First-principles data

HSE06 run on oxygen vacancy near the a-HfO2/a-Al2O3 interface, 0.9 Å into the amorphous Al2O3 from interface 1, total charge 0, reaction: the O vacancy + H2 → 2 H on its cations (remark: one path at one site in one model; not checked against measurements) finished: ΔE_IS vs. neutral site + H2(g) = 0.74 eV, transition-state energy, E_TS, with the bare neutral site and H2 in the gas phase as the energy zero = 0.99 eV
HSE06 run on V_O near the interface of orthorhombic Hf0.5Zr0.5O2 with its (100) face on amorphous SiO2, 1.8 Å into the amorphous SiO2 from interface 1, total charge 0, reaction: Si-Si + H2 → Si-H + H-Si (remark: one path at one site in one model; may include a change elsewhere in the stack; not checked against measurements) finished: ΔE_IS vs. neutral site + H2(g) = 0.23 eV, transition-state energy, E_TS, with the bare neutral site and H2 in the gas phase as the energy zero = 2.60 eV
r2SCAN run on a regular Si-Si bond near the interface of SiO2 on Si0.5Ge0.5(001) strained to Si, 1.6 Å into the Si0.5Ge0.5 from interface 1, total charge 0, reaction: Si-Si + H2 → Si-H + H-Si (remark: one path at one site in one model; the reactants have a lower arrangement; not checked against measurements) finished: ΔE_IS vs. neutral site + H2(g) = 0.81 eV
HISS run on a regular Si-N bond near the interface of nitrided SiO2 on the polar faces of 4H-SiC, 0.3 Å into the amorphous SiO2 from interface 1, the Si face, (0001), of 4H-SiC against nitrided SiO2, total charge 0, reaction: Si-N + H2 → Si-H + H-N (remark: one path at one site in one model; not checked against measurements) finished: ΔE_IS vs. neutral site + H2(g) = 0.52 eV, FS energy referenced to the separated reactants, neutral site and gas-phase H2 = 1.18 eV
HSE06 run on an O vacancy near the interface of amorphous SiO2 on β-Ga2O3(-201), 1.0 Å into the β-Ga2O3 from interface 1, total charge 0, reaction: the O vacancy + H2 → 2 H on its cations (remark: one path at one site in one model; not checked against measurements) finished: ΔE_IS vs. neutral site + H2(g) = 0.11 eV, transition-state energy, E_TS, with the bare neutral site and H2 in the gas phase as the energy zero = 1.95 eV, FS energy referenced to the separated reactants, neutral site and gas-phase H2 = -0.09 eV
r2SCAN run on an O vacancy near the interface of Al2O3 on Al0.25Ga0.75N(0001), 0.8 Å into the amorphous Al2O3 from interface 1, the Ga face, (0001), of Al0.25Ga0.75N against Al2O3, total charge 0, reaction: the O vacancy + H2 → 2 H on its cations (remark: one path at one site in one model; an end point may not be fully relaxed; not checked against measurements) finished: ΔE_IS vs. neutral site + H2(g) = 0.91 eV
RPBE run on an O vacancy near the interface of HfO2/SiO2 on Si(001), 4.5 Å into the amorphous HfO2 from interface 2, the first interface of SiO2 with HfO2, total charge 0, reaction: the O vacancy + H2 → 2 H on its cations (remark: one path at one site in one model; not checked against measurements) finished: ΔE_IS vs. neutral site + H2(g) = 0.55 eV, transition-state energy, E_TS, with the bare neutral site and H2 in the gas phase as the energy zero = 0.86 eV, FS energy referenced to the separated reactants, neutral site and gas-phase H2 = -0.83 eV
r²SCAN+rVV10 run on regular B-N bond near the interface of h-BN on monolayer WSe2, 1.9 Å into the h-BN from interface 1, total charge 0, reaction: among the atoms of B-N + H2, a step that breaks H-H and forms B-H and N-H (remark: one path at one site in one model; may include a change elsewhere in the stack; not checked against measurements) finished: ΔE_IS vs. neutral site + H2(g) = 1.28 eV, FS energy referenced to the separated reactants, neutral site and gas-phase H2 = 2.63 eV
RPBE run on V_O near the Al2O3/GaN(0001) interface, 0.8 Å into the amorphous Al2O3 from interface 1, the Ga face, (0001), of GaN against Al2O3, total charge 0, reaction: the O vacancy + H2 → 2 H on its cations (remark: one path at one site in one model; not checked against measurements) finished: ΔE_IS vs. neutral site + H2(g) = 1.12 eV, transition-state energy, E_TS, with the bare neutral site and H2 in the gas phase as the energy zero = 2.43 eV, FS energy referenced to the separated reactants, neutral site and gas-phase H2 = 0.45 eV
HISS run on an O vacancy near the interface of amorphous SiO2 on amorphous InGaZnO4, 5.9 Å into the amorphous SiO2 from interface 2, total charge 0, reaction: Si-Si + H2 → Si-H + H-Si (remark: one path at one site in one model; may include a change elsewhere in the stack; not checked against measurements) finished: ΔE_IS vs. neutral site + H2(g) = 0.02 eV, transition-state energy, E_TS, with the bare neutral site and H2 in the gas phase as the energy zero = 2.69 eV, FS energy referenced to the separated reactants, neutral site and gas-phase H2 = 0.42 eV
r²SCAN+rVV10 run on a regular Al-O bond near the interface of amorphous ZrO2 on amorphous Al2O3, 1.0 Å into the amorphous Al2O3 from interface 1, total charge 0, reaction: Al-O + H2 → Al-H + H-O (remark: one path at one site in one model; not checked against measurements) finished: ΔE_IS vs. neutral site + H2(g) = 1.68 eV, transition-state energy, E_TS, with the bare neutral site and H2 in the gas phase as the energy zero = 2.01 eV, FS energy referenced to the separated reactants, neutral site and gas-phase H2 = 1.75 eV
r²SCAN+rVV10 run on a regular Al-O bond near the interface of amorphous Al2O3 on bixbyite In2O3(001), 0.4 Å into the amorphous Al2O3 from interface 1, total charge 0, reaction: Al-O + H2 → Al-H + H-O (remark: one path at one site in one model; the bonds that change differ from those named; not checked against measurements) finished: ΔE_IS vs. neutral site + H2(g) = 0.93 eV, transition-state energy, E_TS, with the bare neutral site and H2 in the gas phase as the energy zero = 2.15 eV, FS energy referenced to the separated reactants, neutral site and gas-phase H2 = 2.02 eV
r²SCAN+rVV10 run on an O vacancy near the interface of GeO2 on Ge(001), 0.6 Å into the amorphous GeO2 from interface 1, total charge 0, reaction: Ge-Ge + H2 → Ge-H + H-Ge (remark: one path at one site in one model; the bonds that change differ from those named; may include a change elsewhere in the stack; not checked against measurements) finished: ΔE_IS vs. neutral site + H2(g) = 0.04 eV, transition-state energy, E_TS, with the bare neutral site and H2 in the gas phase as the energy zero = 1.08 eV, FS energy referenced to the separated reactants, neutral site and gas-phase H2 = -0.66 eV
HSE06 run on oxygen vacancy near the a-Al2O3/a-InGaZnO4 interface, 0.4 Å into the amorphous Al2O3 from interface 2, total charge 0, reaction: the O vacancy + H2 → 2 H on its cations (remark: one path at one site in one model; the H2 is bound to the site; the start is hardly a minimum; not checked against measurements) finished: ΔE_IS vs. neutral site + H2(g) = 1.38 eV
HSE06 run on an O vacancy near the interface of monoclinic HfO2(001) on amorphous SiO2, 6.0 Å into the amorphous SiO2 from interface 1, total charge 0, reaction: Si-Si + H2 → Si-H + H-Si (remark: one path at one site in one model; an end point may not be fully relaxed; the path dips below its start; the reactants have a lower arrangement; not checked against measurements) finished: ΔE_IS vs. neutral site + H2(g) = 0.16 eV
r²SCAN+rVV10 run on oxygen vacancy near the a-Al2O3/a-InGa3Zn2O8 interface, 1.7 Å into the amorphous InGa3Zn2O8 from interface 2, total charge 0, reaction: the O vacancy + H2 → 2 H on its cations (remark: one path at one site in one model; not checked against measurements) finished: ΔE_IS vs. neutral site + H2(g) = 0.37 eV, FS energy referenced to the separated reactants, neutral site and gas-phase H2 = 0.26 eV